DFT results

Formula, Symmetry, System, Method, Remark, Result
Al3FeGe2La3, P-62m, "(10-10) slab, La termination above Ge", r2SCAN meta-GGA, -, local moment on the iron atoms nearest the surface 2.43 μB
tetragonal O3SrTi, -, O self-interstitial, HSE06 hybrid DFT, "further charges may be stable; By its imaginary polar vibration the perfect crystal would distort at 0 K, and these numbers are for the undistorted form", trap level E_t − E_v (0/-2) 2.25 eV; trap depth E_c − E_t (0/-2) 1.14 eV